Task: estimate the MACE-MPA-0 (machine-learned potential) result for ordered Mo0.5W2.5Pt (space group C2/m, no. 12).
Answer: G_H 67.52 GPa, modulus of elasticity (Hill average) 186.6 GPa, ω_max(Γ) of the simulation cell 170.2 cm^-1, enthalpy of mixing ΔH_mix from the P2/m end members Mo3Pt and W3Pt -4.104 meV/atom, polycrystalline Poisson's ratio ν (Hill average) 0.382 and polycrystalline longitudinal sound velocity 4.370 km/s

Task: estimate the MACE-MPA-0 (machine-learned potential) result for Sr2Al3Ge (space group R-3m, no. 166).
Answer: G_H 31.43 GPa, modulus of elasticity (Hill average) 77.00 GPa, elastic stiffness coefficient c11 92.76 GPa, elastic stiffness coefficient c12 27.34 GPa, elastic stiffness coefficient c13 25.74 GPa and elastic stiffness coefficient c33 78.31 GPa